Computed values

Crystal & Symmetry & Theory & Result \\
\hline
Ba2YAgO4 & P4/mmm & MACE-MPA-0+D3(BJ) (machine-learned potential) & average volume per atom 20.4 A^3/atom \\
ordered Cd0.2Zn0.8O & I-4m2 & DFT (r2SCAN) & bulk modulus B 141 GPa \\
RhRu2Al3 & P4/mmm & M06-SX & mean density of states in a window of roughly ±0.2 eV centred on E_F 0.241 states/eV per atom \\
YPd2As2 & P-3m1 & DFT (PBEsol) & lowest optical phonon frequency at Γ (imaginary shown as negative) 90.42 1/cm; phonon-induced electrical resistivity parallel to the basal plane at 300 K 25.84 uOhm cm; phonon-limited resistivity along the c axis at 300 K 26.72 uOhm cm; electron-phonon mass enhancement parameter λ 0.445; conduction-electron mean free path at 300 K 5.995 nm \\